Calculations on VPd2Pt (P4/mmm) with LDA yield a mean atomic volume of 13.9 Å³/atom.
With MACE-MPA-0+D3(BJ) (machine-learned potential), we obtain for ZnHgWO4 (Cc) a mean atomic volume of 15.6 Å³/atom.
Calculations on MgZn2O3 (P-3m1) with MACE-MPA-0 (machine-learned potential) yield a mean atomic volume of 10.0 Å³/atom.
Calculations on InAuSn (I4/mmm) with LDA yield a formation energy from the elements of -0.07 eV per atom.
Calculations on Zr2CdN (Cmcm) with HSE yield a N(E) within ~0.2 eV of E_F of 0.359 states/eV per atom.
With SevenNet-0 (machine-learned potential), we obtain for Mg2CdPt3Zn2 (Immm) a mean atomic volume of 16.0 Å³/atom.
Calculations on CaMgCu (I4mm) with HSE12s yield a theoretical energy band gap of 0.00 eV.
Calculations on MgZn3Te4 (Amm2) with rev-vdW-DF2 yield a mean atomic volume of 32.2 Å³/atom.
With MS2, we obtain for Ta3Ir2In3 (P-62m) a theoretical energy band gap of 0.00 eV.
Calculations on TaWRu3 (Cmcm) with PET-MAD-S 1.6 (machine-learned potential) yield a lowest zone-center optical phonon frequency (negative if imaginary) of 53.61 1/cm.
Calculations on TaP2 (Immm) with WC yield a theoretical energy band gap of 0.00 eV.
With SevenNet-0 (machine-learned potential), we obtain for LaCuP (P63/mmc) a K_0 of 83 GPa.